GaScAl$_{2}$O$_{6}$ in P2$_{1}$/c was studied in PBE, where its bulk modulus equals 166 GPa. Within PET-OMAD-S (machine-learned potential), MgZn$_{4}$Se$_{3}$Te$_{2}$ in Cm is found to have a bulk modulus of 52 GPa. AlInGa6As8 in Pm was studied in MACE-MPA-0 (machine-learned potential), where its bulk modulus equals 62 GPa. Cs$_{3}$BiSbBr$_{9}$ in P3m1 was studied in PBEsol, where its bulk modulus equals 12 GPa. Within PET-OMAD-S (machine-learned potential), Mg4AlInB12 in Immm is found to have a bulk modulus of 164 GPa. Within PET-OMat-S (machine-learned potential), K$_{2}$Na$_{2}$PCl in Pmn2$_{1}$ is found to have a bulk modulus of 13 GPa. Cd$_{3}$F$_{2}$Br$_{4}$ in I4/mmm was studied in PBE, where its bulk modulus equals 26 GPa. Within PET-MAD-S 1.6 (machine-learned potential), V2Al5 in P4/mbm is found to have a bulk modulus of 122 GPa. InGa$_{2}$Bi$_{3}$ in I-4m2 was studied in PBE, where its bulk modulus equals 34 GPa. Fe2CoCu in Pmmm was studied in PBE, where its bulk modulus equals 161 GPa. Within PET-OMat-S (machine-learned potential), Pt$_{2}$GaSb in Pmn2$_{1}$ is found to have a bulk modulus of 126 GPa. HfTa2C3 in Immm was studied in PET-OMat-S (machine-learned potential), where its bulk modulus equals 286 GPa. Ag$_{2}$CuSn in Pmm2 was studied in PBEsol, where its bulk modulus equals 108 GPa. Hf$_{2}$SiGeO$_{8}$ in Immm was studied in PBE, where its bulk modulus equals 223 GPa. Hf$_{8}$AlGe$_{3}$ in P422 was studied in PET-OMat-S (machine-learned potential), where its bulk modulus equals 127 GPa. ordered Ta$_{0.5}$Nb$_{0.5}$ in Pm-3m was studied in r²SCAN, where its bulk modulus equals 190 GPa. Within MACE-MPA-0+D3(BJ) (machine-learned potential), Y4CaCdSe8 in F-43m is found to have a bulk modulus of 47 GPa. Sb2STe2 in C2/m was studied in PBE, where its bulk modulus equals 14 GPa. HfGeSi4N8 in Pm was studied in GFN1-xTB (tight binding), where its bulk modulus equals 155 GPa. LuYO$_{3}$ in C2/m was studied in MACE-MPA-0+D3(BJ) (machine-learned potential), where its bulk modulus equals 159 GPa. Within MACE-MPA-0 (machine-learned potential), Ta$_{3}$V$_{3}$AsP$_{5}$ in Cm is found to have a bulk modulus of 192 GPa. NiAl5 in P2/m was studied in EAM (force field), where its bulk modulus equals 97 GPa. Within SevenNet-0+D3(BJ) (machine-learned potential), In4SiGe3O14 in R-3m is found to have a bulk modulus of 213 GPa. ordered GaAs$_{0.25}$P$_{0.75}$ in P-43m was studied in PBE, where its bulk modulus equals 72 GPa.